## BaRu2Bi2 (space group I4/mmm)
GGA-PBE results
calculated density: 9.467 g/cm^3
average nearest-neighbor distance: 2.887 Å
lattice parameter a: 4.605 Å
lattice parameter c: 12.53 Å
average Bi-site bond length (4 nearest neighbors): 2.685 Å

## OsRhAl2 (space group Fm-3m)
GGA-PBEsol results
calculated density: 10.81 g/cm^3
average nearest-neighbor distance: 2.587 Å
lattice parameter a: 5.974 Å
average Os-site bond length (8 nearest neighbors): 2.587 Å